{"compound": "KLaRu2O6", "space_group": "I-42m", "system": "+0.75% biaxial strain in the (001) plane", "method": "LAK", "magnetization M [μB/atom]": 0.40}
{"compound": "In2Au2PdSb", "space_group": "P-4m2, #115", "method": "PET-MAD-S 1.6 (machine-learned potential)", "remark": "without LO-TO splitting", "highest Γ-point phonon frequency [1/cm]": 159}
{"compound": "NbTaN2", "space_group": "P2/m, #10", "method": "LAK", "mean atomic volume [Å³/atom]": 11.3}
{"compound": "NbTaO5", "space_group": "Pm, #6", "system": "uniaxially strained by -2.25% along [100]", "method": "MACE-MPA-0 (machine-learned potential)", "mean atomic volume [Å³/atom]": 14.2}
{"compound": "MgCdO2", "space_group": "R-3m", "method": "HSE06@PBE", "theoretical direct band gap [eV]": 3.368}
{"compound": "Cd2AsH", "space_group": "P4/mmm, #123", "method": "GGA-PBE", "theoretical energy band gap [eV]": 0.00}
{"compound": "TaW4", "space_group": "R-3m, #166", "method": "GGA-PBEsol", "ρ [g/cc]": 18.99, "mean nearest-neighbor separation [Å]": 2.736, "a [Å]": 4.490, "c lattice constant [Å]": 13.77, "Ta-site bond length averaged over the 8 nearest neighbours [Å]": 2.760}
{"compound": "SnZr2HfO8", "space_group": "Amm2, #38", "method": "HSE06@PBE", "theoretical energy band gap [eV]": 4.57}
{"compound": "Ta2Si3C3Sn2", "space_group": "R3m, #160", "method": "LDA", "formation energy per atom [eV/atom]": 0.43}
{"compound": "Zr4HfO10", "space_group": "R-3m, #166", "method": "GGA-PBE", "remark": "doubtful: it includes the strain energy of another functional's geometry", "formation energy per atom [eV/atom]": -3.40}
{"compound": "Al3P2As", "space_group": "P3m1, #156", "method": "r²SCAN", "mean atomic volume [Å³/atom]": 21.3}
{"compound": "Cu3K3As2", "space_group": "R-3m, #166", "system": "+3% biaxial (0001) strain at constant perpendicular cell length", "method": "HSEsol", "theoretical energy band gap [eV]": 2.06}